α-cristobalite SiO2(101) with 4.9 single silanols per nm², Ga atom (in CH5GaN; bonded to N and C, and to 2 O of the surface) of the adsorbed product of the step O-GaMe2* + NH3 → O-GaMe(NH2)* + CH4 (earlier: GaMe3 binds at O-H and loses Me as CH4), coverage 0.61 per nm²
functional: r2SCAN on r2SCAN+rVV10 geometries
remark: the product may have lower forms
ground-state q_Bader(Ga): 1.62 e
Bader atomic charge q(Ga) in the core-hole final state, hole charge counted: 1.97 e
Bader electrons gained by the adsorbate upon core-hole creation (overestimates the charge transfer): 0.26

Ga-Zn-O in the amorphous phase (Ga:Zn at. ratio 2:1), O atom (of a hydroxyl; neighbours Ga at 1.84 Å (which has 4 O), Zn at 2.00 Å (4 O); H at 0.973 Å; 0.97 Å from the defect) at interstitial H (charge +1; as a hydroxyl; nearest metals Ga at 2.5 Å, Zn at 2.6 Å, Ga at 3.2 Å, Zn at 3.3 Å and Ga at 3.3 Å), spectral broadening 1 eV, measured ZnO peak used as the energy calibration standard
functional: r2SCAN with a full core hole
remark: such values missed their lab check; a learned potential made the glass; includes a lasting rearrangement of the glass
leading-edge position of the O K-edge XAS at σ_abs = 0.25 Mb: 533.93 eV
O K-edge XAS centroid (528–548 eV): 539.44 eV
energy of the sole O K-edge XANES peak: 537.6 eV

cubic Y2O3 [Ia-3], Ti_Y center, Y site with O coordination number 6 and average bond distance 2.28 Å, supercell moment 1 μB for charge 0, 2 μB for charge -1
functional: r²SCAN
remark: such values missed their lab check
Franck–Condon shift dFC in charge state 0, from the geometry of charge state -1: 1.08 eV
Huang–Rhys factor S for relaxation in charge state 0 from the geometry of charge state -1: 18
effective vibrational quantum ħΩ at charge 0 along the generalized coordinate Q between charge states 0 and -1: 56 meV
effective vibrational quantum ħΩ at charge -1 along the generalized coordinate Q between charge states 0 and -1: 47 meV

tetragonal intermetallic Os2Al3 [I4/mmm], unsupported (101) film with a thickness of 1.88 nm, made, 31 atomic planes, both surfaces truncated at the Al plane 0.59 Å above the next Al plane
functional: r²SCAN
remark: this method missed its lab check on elements' work functions; magnetic here, unlike the bulk, perhaps spuriously
work function: 3.95 eV

ZrCl4(CO) → ZrCl4 + CO (gas phase)
functional: CCSD(T)//ωB97X-D3(BJ)
remark: not checked against measurements
BDE(0 K): 0.23 eV

gas-phase dissociation MnCp(CO)2(CNMe) → Mn(CO)2(CNMe) + Cp, CNMe: methyl isocyanide
functional: r2SCAN-D4//ωB97X-D3(BJ)
remark: not checked against measurements; the double hybrid and the other functionals disagree
BDE(0 K): 4.63 eV

bare monoclinic HfO2(-111), Cl atom (in CH3Cl2Si; bonded to Si, and to Hf of the surface; one of 2 alike) of reacted SiMeCl3 (split into CH3Cl2Si (on Hf and O) and Cl (on Hf)), coverage 0.76 per nm²
functional: r2SCAN+rVV10
remark: other products may be lower
d(Cl–Si): 2.09 angstrom
bond length between adsorbate Cl and surface Hf: 3.00 angstrom
perpendicular height above the outermost heavy atom of the adsorbate-free substrate: 1.7 angstrom

hexagonal La2O3 [P-3m1], O_i-Y_La, charge -1, spin 1/2, about Cs symmetry, nucleus: La with 7 O at 2.28 to 2.77 Å, 4.65 Å from the atom with the most spin
functional: r2SCAN on HSE06 geometries
remark: this charge is never the stable one; the isotropic part lacks core polarization
¹³⁹La isotropic hyperfine coupling constant: 17.0 MHz
anisotropic ¹³⁹La hyperfine coupling constant b (A∥ = a + 2b): 1.72 MHz

polar orthorhombic (Pca21) ZrO2 with La on 6.25% of the cation sites and Nb on 6.25% of the cation sites, (001) film at +2% biaxial strain, one quasi-random Zr28La2Nb2O64 cell, lowest unconstrained path found for polarization reversal in 32 formula units
functional: DFT-LDA
remark: not checked against measurements; the path passes a structure below both polar states
transition-state energy for polarization switching, relative to the initial polar state: 16.1 meV per formula unit

Si3Ge (space group P-4m2) in which Tl replaces 2.08% of the Si atoms (7.5×10²⁰ cm⁻³), long-range-ordered alloy, q = 0 dopant with periodic images, nearest neighbors 2 Si and 2 Ge, r2SCAN lattice of the undoped host, site point group mm2, no SOC
functional: r²SCAN
remark: not checked against measurements; another form is close in energy, and other methods may prefer it
VBM shift upon doping, with host-core alignment: 0.182 eV
Bloch character retained by the valence band edge: 86 %
Tl contribution to the valence band maximum: 6.1 %
doping-induced conduction band edge shift (aligned at the host cores): 0.047 eV
spectral weight retained by the conduction band edge: 96 %
Tl contribution to the conduction band minimum: 0.9 %

gas-phase dissociative ionization e⁻ + TeMe(OtBu) → Te(OtBu) + CH3⁺ + 2 e⁻
functional: CCSD(T)//ωB97X-D3(BJ)
remark: not checked against measurements
thermodynamic energy threshold E_thr at 0 K: 12.03 eV

GeH2(OH)-SiH3 + H2SO5 reaction in water (Ge–Si bond oxidation, cluster model of SiGe), stepwise oxidation mechanism, with 3 additional explicit waters, etchant as a preformed complex at 1 M
functional: ωB97M-V/SMD//B3LYP-D4
remark: this method missed its lab check; ωB97M-V's barriers for Ge and SiGe are far above those from measured etch rates
maximum Gibbs energy rise from the reactants or any minimum to a later transition state at 25 °C: 82.9 kJ mol⁻¹
log10 of the reaction rate per bond in 1/s from the Eyring equation at 25 °C with the preassociated etchant complex at 1 M: -1.7

In-Zn-O in the amorphous phase (In:Zn at. ratio 1:2), Zn atom (bonded to 5 O; 3.03 Å from the defect) at an O vacancy holding two H (charge +2; as one H on metal and a hydroxyl; the missing O was bonded to 1 In and 3 Zn; nearest metals Zn at 1.9 Å, Zn at 2.0 Å, In at 2.2 Å, Zn at 2.2 Å and Zn at 2.8 Å)
functional: r²SCAN
remark: such values missed their lab check; a learned potential made the glass
⁶⁷Zn NQCC (C_Q): -9.6 MHz
asymmetry parameter of the nuclear quadrupole interaction: 0.33

an α-In2Se3-type monolayer of In2S2Se (S-In-S-In-Se from the bottom), the polar form is the one with its fourfold metal below, uniform polarization reversal at fixed lattice
functional: HSE06 on r2SCAN+rVV10 geometries
remark: not checked against measurements; not at this method's own saddle
polarization switching barrier starting from the polar form: 78.52 meV per 5-atom cell

Si (Fd-3m) substitutionally doped with 1.5×10²¹ cm⁻³ V (3.12 at.%), without spin-orbit coupling, periodic arrangement of neutral dopant atoms, undoped bulk r2SCAN cell dimensions
functional: LAK on r2SCAN geometries
remark: not checked against measurements; its carriers are neither clearly free nor bound; the valence band edge is ill-defined
majority-spin V d level centre in the valence band, measured from the valence-band maximum: -0.65 eV
bottom of the majority-spin V d level in the valence band (above the valence band edge): -1.68 eV
E_top of the majority-spin V d valence-band level, E − E_VBM: -0.27 eV
filling of the majority-spin V d level in the valence band: 100 %
share on V of the majority-spin V d level in the valence band: 58 %

cleavage of HCOOH* into COOH* and H* on the (111) face of rhodium predosed with 2.5 Me-amd per square nanometre, 1.57 nm² cell, Me-amd: N,N'-dimethylacetamidinate
functional: r2SCAN+rVV10//rev-vdW-DF2
remark: the same calculation in rev-vdW-DF2 missed its lab check on clean surfaces' barriers; the barrier may be too high, as the path starts above the reactants' lowest state; the slab's lower magnetic state isn't used
reaction barrier measured from the adsorbed reactant: 0.24 eV
reverse barrier height, Eb,rev, from products at infinite separation on the surface: 1.24 eV

beta-Ga2O3 [C2/m], Ti_Ga-Li_Ga, charge +2, spin 3/2, on the Ga site with 4 O at a mean 1.84 Å and the Ga site with 6 O at a mean 2.00 Å, about Cs symmetry, nucleus: Ga with 6 O at 1.93 to 2.05 Å, 2.03 Å from the atom with the most spin, mean of 2 alike
functional: r2SCAN on HSE06 geometries
remark: the ground state is unsure; the isotropic part lacks core polarization; in a test radical the isotropic part was over 25% off the all-electron value
Fermi contact term for ⁶⁹Ga: -22.2 MHz
⁶⁹Ga anisotropic hyperfine parameter b (A∥ = a + 2b): -0.32 MHz

intermediate in the aqueous oxidation of the Ge-Ge bond of Ge(GeH3)(OH)F-GeH3 (a cluster model of germanium) by HO2⁻, 3 further explicit waters, etchant at 1 mol/L, multistep oxidation; at this point: adduct
functional: B3LYP-D4/C-PCM
length of the Ge–Ge bond to the leaving group: 2.447 angstrom

SiHI3 adsorbed on tetragonal MoSi2(110) with mixed Mo/Si termination
functional: detailed balance with unit sticking on RPBE//rev-vdW-DF2
remark: the same calculation in rev-vdW-DF2 missed its lab check on binding energies; some starts fell apart, so it may be short-lived
log10 of the rate constant for desorption in s⁻¹ at 200 °C: 3.2
log10 of the rate constant for desorption in s⁻¹ at 300 °C: 5.6
log10 of the rate constant for desorption in s⁻¹ at 400 °C: 7.3

Al/Co-terminated CoAl(110) with one outermost Al atom replaced by Pd
functional: r2SCAN+rVV10 on rescaled rev-vdW-DF2 geometries
remark: the same calculation in rev-vdW-DF2 missed its lab check on pure metals; the slab may have a lower magnetic state
E_f(Pd_Al) with respect to solid Pd and Al: 1.72 eV
E_seg (vs. equivalent site 4.1 Å deep, negative when this site is preferred): -0.80 eV

Si0.5Ge0.5(100)-(2×1), with one F on each dimer atom, etch step (*Si)2SiF2 + F(g) → (*Si)SiF3 + *Si• (F• breaking the Si-Si back bond; once the site has reacted with 1 F2), at a site where one Si atom starts bonded to F at 1.59, F at 1.59, Si at 2.34, Si at 2.35 Å, 1.22 nm² cell
functional: HSE06-D3(BJ)//r2SCAN+rVV10 with a ωB97M-V cluster correction
remark: not checked against measurements; its electronic state is in doubt; one random arrangement of the alloy
reaction energy from the separated reactants to the product: -3.89 eV

Ga-Zn-O in the amorphous phase (Ga:Zn at. ratio 5:1), O atom (bonded to 2 Ga and 1 Zn at 1.79 to 1.97 Å), pristine structure from quench run 8
functional: r²SCAN
remark: such values missed their lab check; a learned potential made the glass
nuclear quadrupole coupling constant C_Q of ¹⁷O: 5.66 MHz
asymmetry parameter of the nuclear quadrupole interaction: 0.06

In-Zn-O in the amorphous phase (In:Zn at. ratio 1:1), O atom (bonded to 1 In and 3 Zn; 2.95 Å from the defect) at interstitial H (charge -1; as H on metal; nearest metals In at 1.8 Å, In at 1.9 Å, Zn at 2.9 Å, Zn at 3.0 Å and Zn at 3.2 Å)
functional: HSE06 on r2SCAN geometries
remark: such values missed their lab check; a learned potential made the glass; usually not the lowest form at this charge
nuclear quadrupole coupling constant C_Q of ¹⁷O: 1.36 MHz

Al(iPr-amd)(C2H5)2 adsorbed on Al/Cu-terminated θ-CuAl2(101), iPr-amd: N,N'-diisopropylacetamidinate
functional: detailed balance with unit sticking on rev-vdW-DF2
remark: this method missed its lab check on binding energies
log10 of the rate constant for desorption in s⁻¹ at 200 °C: 9.9
log10 of the rate constant for desorption in s⁻¹ at 300 °C: 11.8
log10 of the rate constant for desorption in s⁻¹ at 400 °C: 13.0

orthorhombic Si2CN4 [Aea2], Mo_C center, for atomic reservoirs at Δμ(Mo) = -1.71 eV and Δμ(C) = 0 eV, zero being the pure element
functional: r2SCAN with HSE06 band edges
remark: the host itself is unstable; the chemical potentials are unsure; not converged with the cell's size; not checked against measurements
energy of formation for net charge +2 with the electron chemical potential at the VBM: 0.60 eV
energy of formation for net charge +1 with the electron chemical potential at the VBM: 2.19 eV
energy of formation for net charge 0 with the electron chemical potential at the VBM: 4.90 eV
energy of formation for net charge -1 with the electron chemical potential at the VBM: 7.89 eV
energy of formation for net charge -2 with the electron chemical potential at the VBM: 11.99 eV
defect formation energy at mid-gap: 4.90 eV

amorphous oxide with a metal composition of In:Ga:Zn = 2:1:2, O atom (neighbours Ga at 1.89 Å (which has 5 O), Ga at 1.92 Å (5 O), In at 2.17 Å (5 O)), quenched structure 6, no defects, broadening of 1 eV, energy axis shifted so the ZnO peak matches experiment
functional: r2SCAN with half a core hole
remark: such values missed their lab check; a learned potential made the glass
leading-edge position of the O K-edge XAS at σ_abs = 0.25 Mb: 531.72 eV
O K-edge XAS centroid (528–548 eV): 539.02 eV
oxygen K-edge absorption peak energy (1st of 4 peaks): 534.6 eV
O K-edge NEXAFS peak energy (2nd peak out of 4): 537.1 eV
O K-edge photoabsorption peak location (no. 3 of 4): 540.0 eV
O K-edge XANES peak energy (peak 4 of 4): 546.7 eV

clean InAs (110), reaction Te (adatom) + As (top layer) → Te (top layer) + As (adatom) (an adatom's exchange into the top layer), slab model with a 1.57 nm² lateral cell
functional: transition-state theory on HSE06-D3(BJ)//r2SCAN+rVV10
remark: not checked against measurements
log10 of the rate constant in s⁻¹ at 400 °C: 7.6
log10 of the rate constant in s⁻¹ at 550 °C: 8.5
log10 of the rate constant in s⁻¹ at 700 °C: 9.1

a free-standing (0001) film of 7 cation layers cut from α (corundum, R-3c) Al2O3, indexed on a 4.8 × 4.8 × 13.0 Å cell, 2×2 cell, bare, doped with 1 La for Al per 78 Å² cell, dopants in the outermost cation layer
functional: r2SCAN+rVV10
remark: not checked against measurements
⟨ECoN⟩ of La: 3.0
mean distance from La to its bonded neighbours: 2.134 angstrom
average Bader effective charge of La: 2.07 e
mean change of the bond vectors well away from the dopants: 0.00 angstrom

Cu2O [Pn-3m], Na on Cu's site next to Na on Cu's site, charge 0, atom: O with 3 Cu at 1.83 to 1.86 Å and 2 Na at 2.20 to 2.41 Å, 1.8 Å from the defect
functional: r²SCAN
O Bader charge q (ground state): -1.16 e
Bader charge difference Δq of O (defective minus pristine crystal): -0.06 e

elementary step CH3CH2I* + * → CH3CHI* + H* on W(110)
functional: rev-vdW-DF2
remark: this method missed its lab check; the path may rise further; only an estimate, as no saddle converged; a reactant or product has no intact minimum; further bonds break past the saddle
reaction barrier measured from the adsorbed reactant: 0.11 eV
transition-state energy relative to the gas-phase reactant: -1.24 eV

clean Si-Co-Si trilayer-terminated CoSi2(111), C atom (bonded to 3 H and N; C-N 1.49 Å; one of 5 alike) of intact adsorbed Al(NMe2)3, θ = 0.91 nm⁻²
functional: r2SCAN ΔSCF on r2SCAN+rVV10 geometries
remark: its lab check passed, but had no case like this
C 1s binding energy (referenced to the Fermi level, calibrated to one measured line): 285.43 eV

elementary step CH2C(CH)CH2* + * → CH2C(C)CH2* + H* on Ni2Al3(10-11) with Al termination
functional: rev-vdW-DF2
C–H distance in the transition state, breaking bond: 1.79 angstrom
imaginary frequency of the transition state (magnitude, rigid slab): 1188 cm-1
Bader charge on the adsorbate in the transition state (net): -2.92 e
ΔE_ZPE‡ for the forward reaction: -0.17 eV